{"formula": "ordered In0.5Ga0.5S", "sg": "Pmn2_1, no. 31", "case": "neutral In vacancy defect, 32-atom supercell", "xc": "DFT-PBE", "remark": "doubtful", "total spin magnetic moment of the cell [μB]": 0.000, "maximum spin magnetic moment on a single atom [μB]": 0.000}
{"formula": "Ba2SrSn3O9", "sg": "P4/mmm, no. 123", "case": "Ga dopant on a Sn site (site 1 of 2), site fraction 1/6", "xc": "LAK", "remark": "doubtful", "total spin magnetic moment of the cell [μB]": 1}
{"formula": "Na2AgBi3S6", "sg": "P-1, no. 2", "case": "neutral Bi vacancy defect (site 1 of 2), 24-atom supercell", "xc": "DFT-PBE", "remark": "doubtful", "total spin magnetic moment of the cell [μB]": 0.336, "maximum spin magnetic moment on a single atom [μB]": 0.063}
{"formula": "MgNiO2", "sg": "R-3m, no. 166", "case": "neutral Ni vacancy defect, 28-atom supercell", "xc": "DFT-r2SCAN", "total spin magnetic moment of the cell [μB]": 10, "maximum spin magnetic moment on a single atom [μB]": 1.464}
{"formula": "InPS4", "sg": "C2, no. 5", "case": "As dopant on a S site (site 1 of 2), biaxial ε∥ = +0.75% on (100), 5% As", "xc": "DFT-PBEsol", "total spin magnetic moment of the cell [μB]": 1, "maximum spin magnetic moment on a single atom [μB]": 0.276}
{"formula": "Cs2SnI6", "sg": "Fm-3m", "case": "Te substituting for I, 1 in 24", "xc": "DFT-PBE", "remark": "doubtful: the moment doesn't fit the electron count, so bands are partly filled on this k-mesh", "total spin magnetic moment of the cell [μB]": 1.25, "maximum spin magnetic moment on a single atom [μB]": 0.488}
{"formula": "ZrSiO4", "sg": "C2, no. 5", "case": "Ga dopant on a Si site, 25% Ga substitution", "xc": "DFT-PBE", "total spin magnetic moment of the cell [μB]": 1, "maximum spin magnetic moment on a single atom [μB]": 0.396}
{"formula": "GaP", "sg": "P3m1, no. 156", "case": "Ru dopant on a Ga site, site fraction 1/18", "xc": "DFT-PBE", "remark": "doubtful", "total spin magnetic moment of the cell [μB]": 0.250, "maximum spin magnetic moment on a single atom [μB]": 0.084}
{"formula": "ordered Hf0.5Zr0.5Cl4", "sg": "P1, no. 1", "case": "Te dopant on a Cl site (site 4 of 4), site fraction 1/24", "xc": "DFT-PBEsol", "total spin magnetic moment of the cell [μB]": 1, "maximum spin magnetic moment on a single atom [μB]": 0.850}
{"formula": "InGa5Al2Se8", "sg": "P3m1, no. 156", "case": "Cl dopant on a Se site (site 2 of 8), 4.17% Cl substitution", "xc": "PBE+D3(BJ)", "remark": "doubtful", "total spin magnetic moment of the cell [μB]": 0.499, "maximum spin magnetic moment on a single atom [μB]": 0.029}
{"formula": "CuAlSnO4", "sg": "Imma, no. 74", "case": "neutral Sn on the Al site, 28-atom supercell", "xc": "DFT-PBE", "total spin magnetic moment of the cell [μB]": 0.277, "maximum spin magnetic moment on a single atom [μB]": 0.104}
{"formula": "BN", "case": "Si dopant on a B site in a sheet, 11.1% Si substitution", "xc": "DFT (LDA)", "total spin magnetic moment of the cell [μB]": 1, "maximum spin magnetic moment on a single atom [μB]": 0.756}
{"formula": "ordered W0.5Mo0.5S2", "sg": "P-6m2, no. 187", "case": "Sb dopant on a Mo site, site fraction 1/4", "xc": "rev-vdW-DF2", "remark": "doubtful", "total spin magnetic moment of the cell [μB]": 0.168, "maximum spin magnetic moment on a single atom [μB]": 0.038}
{"formula": "Mo4S7Se", "sg": "P3m1", "case": "Br substituting for S (site 5 of 7), 3.57% Br", "xc": "DFT-PBE", "remark": "doubtful", "total spin magnetic moment of the cell [μB]": 0.161, "maximum spin magnetic moment on a single atom [μB]": 0.040}
{"formula": "spinel CdGa2O4", "sg": "Fd-3m, no. 227", "case": "neutral Ga vacancy defect, 28-atom supercell", "xc": "DFT (LDA)", "total spin magnetic moment of the cell [μB]": 3, "maximum spin magnetic moment on a single atom [μB]": 0.406}
{"formula": "ordered Mg0.8Zn0.2O", "sg": "R-3m, no. 166", "case": "Al dopant on a Mg site (site 2 of 2), site fraction 1/16", "xc": "DFT (LDA)", "remark": "doubtful", "total spin magnetic moment of the cell [μB]": 0.120, "maximum spin magnetic moment on a single atom [μB]": 0.034}
{"formula": "In2Ga2SSe3", "sg": "P3m1, no. 156", "case": "Cd dopant on a Ga site (site 2 of 2), site fraction 1/8", "xc": "DFT (LDA)", "remark": "doubtful: the moment doesn't fit the electron count, so bands are partly filled on this k-mesh", "total spin magnetic moment of the cell [μB]": 0.509, "maximum spin magnetic moment on a single atom [μB]": 0.045}
{"formula": "YNbO4", "sg": "P2/c, no. 13", "case": "Ti dopant on an Y site, site fraction 1/4", "xc": "LDA+U", "total spin magnetic moment of the cell [μB]": 1, "maximum spin magnetic moment on a single atom [μB]": 0.908}
{"formula": "alpha-CuInSe2", "case": "neutral Cu on the Se site, 32-atom supercell", "xc": "DFT-r2SCAN", "remark": "doubtful", "total spin magnetic moment of the cell [μB]": 0.917}
{"formula": "SnGe3Si2N8", "sg": "Pm, no. 6", "case": "neutral Ge vacancy defect (site 1 of 3), 28-atom supercell", "xc": "PBE+D3(BJ)", "total spin magnetic moment of the cell [μB]": 4.001, "maximum spin magnetic moment on a single atom [μB]": 0.680}
{"formula": "TiSnS3Se", "sg": "P3m1, no. 156", "case": "N dopant on a S site (site 1 of 3), biaxial ε∥ = +1.6% on (0001), doping level 1/12", "xc": "optB88-vdW", "remark": "doubtful", "total spin magnetic moment of the cell [μB]": 0.355, "maximum spin magnetic moment on a single atom [μB]": 0.232}
{"formula": "ordered Ge0.7Si0.3", "sg": "Cm, no. 8", "case": "neutral Ge vacancy defect (site 1 of 7), 30-atom supercell", "xc": "DFT-PBE", "total spin magnetic moment of the cell [μB]": 0.084, "maximum spin magnetic moment on a single atom [μB]": 0.017}
{"formula": "beta-Si3N4", "case": "Sb dopant on a Si site, site fraction 1/12", "xc": "mBJ", "remark": "doubtful", "total spin magnetic moment of the cell [μB]": 0.500, "maximum spin magnetic moment on a single atom [μB]": 0.108}
{"formula": "Na3CaYSe4", "sg": "P-43m, no. 215", "case": "neutral Ca on the Y site, 36-atom supercell", "xc": "DFT-r2SCAN", "total spin magnetic moment of the cell [μB]": 0.996, "maximum spin magnetic moment on a single atom [μB]": 0.083}
{"formula": "LaOH", "sg": "P4/nmm", "case": "N substituting for O, 1 in 8", "xc": "DFT-PBE", "remark": "doubtful", "total spin magnetic moment of the cell [μB]": 1}
{"formula": "6H-SiC", "sg": "P63mc", "case": "P substituting for Si (site 3 of 3), 1 in 24", "xc": "HSE03", "remark": "doubtful", "total spin magnetic moment of the cell [μB]": 0.500, "maximum spin magnetic moment on a single atom [μB]": 0.016}
{"formula": "WTe2", "case": "Sb substituting for Te in a sheet, under +1% of biaxial strain in its plane, 12.5% Sb", "xc": "DFT-r2SCAN", "total spin magnetic moment of the cell [μB]": 0.937, "maximum spin magnetic moment on a single atom [μB]": 0.132}
{"formula": "Sr2NBr", "sg": "R-3m", "case": "O substituting for N, 1 in 7", "xc": "r²SCAN+rVV10", "remark": "doubtful", "total spin magnetic moment of the cell [μB]": 0.000, "maximum spin magnetic moment on a single atom [μB]": 0.000}
{"formula": "Ga3AlPAs3", "sg": "Pm, no. 6", "case": "neutral Ga on the P site, 32-atom supercell", "xc": "DFT-PBEsol", "remark": "doubtful", "total spin magnetic moment of the cell [μB]": 0.295, "maximum spin magnetic moment on a single atom [μB]": 0.046}
{"formula": "Cu2FeSnS4", "sg": "Fmm2, no. 42", "case": "Bi dopant on a Sn site, site fraction 1/4", "xc": "DFT-r2SCAN", "remark": "doubtful", "total spin magnetic moment of the cell [μB]": 0.226, "maximum spin magnetic moment on a single atom [μB]": 3.328}
{"formula": "Cs2Rb2Cl3Br", "sg": "Pmm2, no. 25", "case": "neutral Cs vacancy defect (site 2 of 2), +0.8% biaxial strain in the (100) plane ({110} in the parent tetragonal cell), 32-atom supercell", "xc": "DFT (LDA)", "remark": "doubtful: the moment doesn't fit the electron count, so bands are partly filled on this k-mesh", "total spin magnetic moment of the cell [μB]": 0.750, "maximum spin magnetic moment on a single atom [μB]": 0.096}
{"formula": "Pb3ZrTi2O9", "sg": "P4mm, no. 99", "case": "Bi dopant on a Pb site (site 3 of 3), site fraction 1/6", "xc": "DFT-PBE", "remark": "doubtful", "total spin magnetic moment of the cell [μB]": 0.156, "maximum spin magnetic moment on a single atom [μB]": 0.067}